Ti4C2GeZn (P-6m2, No. 187), on the lattice of Ti4C2GeSn by PBEsol+DMFT => largest local d moment surviving at long times in the paramagnet 0.081 Bohr magnetons, largest instantaneous d-shell magnetic moment 1.567 Bohr magnetons, mass enhancement factor 1.119
AlB3As4 (R3m, No. 160), on the lattice of AlB3P4 by PET-MAD-S 1.6 (machine-learned potential) => lowest optical-branch frequency at the BZ center (negative for an imaginary mode) 52.40 1/cm
hafnium niobium titanium nitride (HfNb3Ti2N6) (P3m1, No. 156), on the lattice of HfNb3V2N6 by r²SCAN => density of states within about 0.4 eV of the Fermi energy 0.326 states/eV per atom
titanium iridium cobalt germanide (TiIrCoGe) (I-4m2, No. 119) by HSE06 => lowest optical-branch frequency at the BZ center (negative for an imaginary mode) 129.6 1/cm
Tl2AsF5 (I4mm, No. 107) by SCAN+rVV10 => ΔEf -2.06 eV/atom
MnGa (Pm-3m) by GGA-PBEsol (remark: without LO-TO splitting) => highest optical phonon frequency at Γ 263 1/cm
RePt3 intermetallic (I4/mmm, No. 139) by HISS => calculated electronic band gap 0.00 eV
Fr2Na2TeSe (Imma) by PET-MAD-S 1.6 (machine-learned potential) => incompressibility 15 GPa
scandium indium aluminum nitride (Sc4InAlN6) (Amm2, No. 38) by PET-OMat-S (machine-learned potential) (remark: without LO-TO splitting) => highest optical phonon frequency at Γ 618 1/cm
distrontium silicate (I4/mmm, No. 139) by HSE06 => calculated minimum direct band gap 6.251 eV
strontium platinum germanide (SrPtGe3) (I4mm, No. 107), +3.6% uniaxial strain along [001], other dimensions held by r²SCAN => density of states within about 0.2 eV of the Fermi energy 0.324 states/eV per atom, strain-induced change in total energy 10.66 meV/atom, uniaxial stress (+ tensile, − compressive) 4.513 GPa
V3Re5 intermetallic (P4/mmm, No. 123) by r2SCAN+rVV10+SOC => mean atomic volume 13.9 Å^3/atom
LuY2Cu (P4/mmm), on the lattice of LaY2Cu by GGA-PBEsol => room-temperature resistivity 61.2 μΩ-cm
dimagnesium silicide (P-62m, No. 189) by optB88-vdW (remark: doubtful: it includes the strain energy of another functional's geometry) => ΔEf -0.13 eV/atom; vs experiment: Mg2Si (cubic, Fm-3m): formation enthalpy = -63.59 kJ/mol
nickel zinc germanide (Ni3Zn3Ge) (R-3m, No. 166) by r²SCAN => phonon resistivity ρph perpendicular to c at T = 300 K 18.23 μΩ-cm, 300 K lattice-scattering resistivity along c 15.88 μΩ-cm, λ 0.400, conduction-electron mean free path at 300 K 6.258 nm
MgGa2Zn2 (I4/mmm) by MACE-MPA-0 (machine-learned potential) => GH 10.58 GPa, modulus of elasticity (Hill average) 29.66 GPa, elastic modulus C11 57.26 GPa, elastic modulus C12 46.98 GPa, elastic modulus C13 38.08 GPa, elastic modulus C33 97.77 GPa
tin monophosphide (R3m, No. 160) by rVV10 (remark: without LO-TO splitting) => highest optical phonon frequency at Γ 291 1/cm
magnesium cadmium zinc sulfide (MgCd2Zn3S6) (P3m1, No. 156) by r²SCAN => length of lattice vector a 3.944 angstrom, lattice constant c 19.54 angstrom, volumetric mass density 4.024 g/cc, average nearest-neighbor distance 2.393 angstrom
strontium iridium zinc carbide (Sr2IrZnC) (P4/mmm, No. 123) by MS0 (remark: doubtful: it includes the strain energy of another functional's geometry) => ΔEf -0.09 eV/atom
scandium vanadium oxide (Sc3VO6) (R3, No. 146) by OFR2 => magnetic moment per atom 0.20 μ_B/atom
Y2ScPt6Pd3 (C2/m), +1.5% biaxial strain in the (010) plane, other dimensions held by GGA-PBEsol => lowest optical-branch frequency at the BZ center (negative for an imaginary mode) 68.39 1/cm
yttrium bismuth oxide (Y2BiO2) (I4/mmm, No. 139), +1.5% uniaxial strain along [100] by GGA-PBEsol => lowest optical-branch frequency at the BZ center (negative for an imaginary mode) 60.63 1/cm
Ta5TiCN5 (P3m1, No. 156) by BEEF-vdW => density of states within about 0.4 eV of the Fermi energy 0.442 states/eV per atom
titanium niobium molybdenum nitride (TiNb2MoN4) (P3m1, No. 156) by r²SCAN => elastic modulus C33 769.3 GPa, elastic modulus C44 218.1 GPa, Poisson's ratio (Hill) 0.232, longitudinal sound speed in the polycrystalline material 8.821 km/s, S-wave velocity of the polycrystalline material 5.208 km/s, θD from elastic constants 788.2 K
ScHfZn4 intermetallic (P4/mmm, No. 123) by r²SCAN (remark: doubtful) => bare c-axis plasma frequency ωp,c 5.140 eV, out-of-plane (c-axis) ρλ product 11.76 10⁻¹⁶ Ω m²
NbW4Mo intermetallic (C2/m, No. 12), at 4 GPa by HSE06 => mean atomic volume 15.8 Å^3/atom
manganese gallium germanide (MnGaGe) (P4/nmm, No. 129), -1.6% uniaxial strain along [100] by HSE06 (remark: doubtful; without LO-TO splitting) => highest optical phonon frequency at Γ 243 1/cm
Ca2InCuP2 (P-6m2) by vdW-DF2 (remark: doubtful: it relaxed to a cell whose proportions differ from the given one's by over 8%; without LO-TO splitting) => highest optical phonon frequency at Γ 249 1/cm
nickel tin germanide (Ni10SnGe) (C2/m, No. 12) by GGA-PBEsol => magnetic moment per atom 0.13 μ_B/atom
In3Al2N5 (I-4m2) by LDA => calculated minimum direct band gap 0.607 eV; vs experiment: Al0.40In0.60N (alloy, P63mc): optical gap = 2.3 eV (film, 298 K, apparent gap, high residual carrier concentration, optical transmittance)
CsH2As (C2, No. 5) by r2SCAN+D4 => mean atomic volume 23.5 Å^3/atom
In4S4TeSe (Imm2, No. 44), +4.5% shear strain between [010] and [001] by HSE06 => calculated minimum direct band gap 2.454 eV